DFT results

When beta-SrUO4 is calculated with r2SCAN shifted to the HSE06 gap + spin-orbit coupling, the zero-frequency electronic refractive index is 2.00, the high-frequency relative permittivity is 4.01, the n(589 nm) is 2.05, the long-wavelength birefringence is 0.048, the birefringence at a wavelength of 589 nm is 0.036 and the Abbe number Vd is 28.
When Rb2Cd(SeO3)2 in R-3m, No. 166 is calculated with r2SCAN shifted to the HSE06 gap, the zero-frequency electronic refractive index is 1.77, the high-frequency relative permittivity is 3.14, the n(589 nm) is 1.80, the long-wavelength birefringence is 0.132, the birefringence at a wavelength of 589 nm is 0.143 and the Abbe number Vd is 41.
When CaNpZrO6 in P-31c is calculated with r2SCAN shifted to the HSE06 gap, the zero-frequency electronic refractive index is 2.01, the high-frequency relative permittivity is 4.03, the n(589 nm) is 2.06, the long-wavelength birefringence is 0.214, the birefringence at a wavelength of 589 nm is 0.234 and the Abbe number Vd is 30.
We ran r2SCAN shifted to the HSE06 gap on CaLaAlO4 in I4mm, No. 107 and found that its zero-frequency electronic refractive index is 1.93, its high-frequency relative permittivity is 3.74, its n(589 nm) is 1.96, its long-wavelength birefringence is 0.030, its birefringence at a wavelength of 589 nm is 0.031 and its Abbe number Vd is 47.
When FrZnNiF6 in Imma, No. 74 is calculated with r2SCAN+U shifted to the HSE06 gap, the zero-frequency electronic refractive index is 1.68, the high-frequency relative permittivity is 2.82, the n(589 nm) is 1.74, the long-wavelength birefringence is 0.107, the birefringence at a wavelength of 589 nm is 0.138 and the Abbe number Vd is 11.
We ran r2SCAN shifted to the HSE06 gap + spin-orbit coupling on Rb2US4 in I4/mmm, No. 139 and found that its zero-frequency electronic refractive index is 2.61, its high-frequency relative permittivity is 6.82, its n(589 nm) is 2.62, its long-wavelength birefringence is 0.314, its birefringence at a wavelength of 589 nm is 0.267 and its lowest photon energy with direct absorption coefficient α_dir ≥ 1 μm⁻¹ is 1.16 eV.
When Sr6La3Cu3Ti3O20 in Cm, No. 8 is calculated with r2SCAN shifted to the HSE06 gap, the zero-frequency electronic refractive index is 2.37, the high-frequency relative permittivity is 5.62, the n(589 nm) is 2.63, the long-wavelength birefringence is 0.306, the birefringence at a wavelength of 589 nm is 1.029 and the lowest photon energy with direct absorption coefficient α_dir ≥ 1 μm⁻¹ is 1.85 eV.
When Li3Sr2NbN4 in Pnnm, No. 58 is calculated with r2SCAN shifted to the HSE06 gap, the zero-frequency electronic refractive index is 2.30, the high-frequency relative permittivity is 5.29, the n(589 nm) is 2.42, the long-wavelength birefringence is 0.071, the birefringence at a wavelength of 589 nm is 0.096 and the Abbe number Vd is 15.
When C8H24FeN2Se10Sn4 in I-4, No. 82 is calculated with r2SCAN+rVV10 shifted to the HSE06 gap, the zero-frequency electronic refractive index is 2.16, the high-frequency relative permittivity is 4.66, the n(589 nm) is 2.50, the long-wavelength birefringence is 0.035, the birefringence at a wavelength of 589 nm is 0.103 and the lowest photon energy with direct absorption coefficient α_dir ≥ 1 μm⁻¹ is 2.06 eV.
We ran r2SCAN shifted to the HSE06 gap + spin-orbit coupling on Rb2BiNpO6 in Fm-3m, No. 225 and found that its zero-frequency electronic refractive index is 2.35, its high-frequency relative permittivity is 5.54, its n(589 nm) is 2.56, its lowest photon energy with direct absorption coefficient α_dir ≥ 1 μm⁻¹ is 2.69 eV, its calculated offset of the absorption onset above the band gap is 0.57 eV and its lowest photon energy with direct absorption coefficient α_dir ≥ 10 μm⁻¹ is 2.98 eV.
When Rb2TlGa3F12 in R-3m, No. 166 is calculated with r2SCAN shifted to the HSE06 gap, the zero-frequency electronic refractive index is 1.51, the high-frequency relative permittivity is 2.28, the n(589 nm) is 1.52, the long-wavelength birefringence is 0.018, the birefringence at a wavelength of 589 nm is 0.020 and the Abbe number Vd is 57.
We ran r2SCAN+rVV10 shifted to the HSE06 gap on LiAg2AsSe4 in I-4, No. 82 and found that its zero-frequency electronic refractive index is 2.87, its high-frequency relative permittivity is 8.22, its n(589 nm) is 3.29, its long-wavelength birefringence is 0.003, its birefringence at a wavelength of 589 nm is 0.443 and its lowest photon energy with direct absorption coefficient α_dir ≥ 1 μm⁻¹ is 1.42 eV.
We ran r2SCAN shifted to the HSE06 gap on AgSnVO5 in C2/c, No. 15 and found that its zero-frequency electronic refractive index is 2.07, its high-frequency relative permittivity is 4.30, its n(589 nm) is 2.15, its long-wavelength birefringence is 0.086, its birefringence at a wavelength of 589 nm is 0.107 and its Abbe number Vd is 18.
When Na2TlTbCl6 in R3, No. 146 is calculated with r2SCAN+rVV10 shifted to the HSE06 gap, the zero-frequency electronic refractive index is 1.75, the high-frequency relative permittivity is 3.07, the n(589 nm) is 1.79, the long-wavelength birefringence is 0.014, the birefringence at a wavelength of 589 nm is 0.014 and the Abbe number Vd is 32.
When Pr3AsS5Cl2 in Cc, No. 9 is calculated with r2SCAN shifted to the HSE06 gap, the zero-frequency electronic refractive index is 2.42, the high-frequency relative permittivity is 5.87, the n(589 nm) is 2.56, the long-wavelength birefringence is 0.039, the birefringence at a wavelength of 589 nm is 0.058 and the Abbe number Vd is 13.
When Tl2TbHoSe4 in P2/m, No. 10 is calculated with r2SCAN+rVV10 shifted to the HSE06 gap, the zero-frequency electronic refractive index is 2.73, the high-frequency relative permittivity is 7.46, the n(589 nm) is 2.98, the long-wavelength birefringence is 0.094, the birefringence at a wavelength of 589 nm is 0.121 and the lowest photon energy with direct absorption coefficient α_dir ≥ 1 μm⁻¹ is 2.90 eV.